DFT results

According to DFT (r2SCAN), RhIr2Sn4 (space group R-3m) (remark: metallic, and in good metals electrons carry most of the heat) has a bulk over shear modulus of 2.77, a longitudinal sound speed of 4.35 km/s, a transverse sound speed of 2.15 km/s, a mean sound speed of 2.41 km/s, a Debye temperature of 263 K and a minimum lattice thermal conductivity of 0.65 W/(m K).

At the r2SCAN+rVV10 shifted to the HSE06 gap level, Ca2IClF2 (space group P4mm) shows a refractive index at long wavelengths of 1.84, an electronic permittivity of 3.37, a refractive index at 589 nm of 1.87, a birefringence at long wavelengths of 0.051, a birefringence at 589 nm of 0.056 and a Abbe number of 35.

At the r2SCAN+rVV10 level, Na3Bi2NpTe6 (space group C2/m) shows an electrons per atom (filled shells, Te 5s) of 1.8, a band centre from the valence band top (filled shells, Te 5s) of -10.45 eV, an electrons per atom (filled shells, Te 5p) of 4.7 and a band centre from the valence band top (filled shells, Te 5p) of -1.98 eV.

According to DFT (r2SCAN), La2Ni3Si (space group Fmmm) has a field gradient Vzz (Si) of 1.61 ×10²¹ V/m² and a field gradient's asymmetry (Si) of 0.35.

At the DFT (r2SCAN) level, Mg2ZrZn6 (space group P6/mmm) shows a width of hyperbolic range of 0.00 eV and a mean interband ε2 from 800 to 2500 nm of 46.

At the r2SCAN shifted to the HSE06 gap level, Rb3AuH4 (space group Pmmn) shows a refractive index at long wavelengths of 1.96, an electronic permittivity of 3.85, a refractive index at 589 nm of 2.09, a birefringence at long wavelengths of 0.079, a birefringence at 589 nm of 0.134 and a Abbe number of 8.7.

According to DFT (r2SCAN), YAu4Zn2Al (space group R-3m) has a states at the Fermi level per eV per atom of its element (Y 4d) of 0.75, a states at the Fermi level per eV per atom of its element (Au 5d) of 0.071, a states at the Fermi level per eV per atom of its element (Zn 3d) of 0.006 and a states at the Fermi level per eV per atom of its element (Al 3p) of 0.37.

According to r2SCAN+rVV10, MnZrS4 (space group P2/m) has an energy above hull of 106 meV/atom, a cohesive energy of 4.85 eV/atom and a density of 3.72 g/cm³.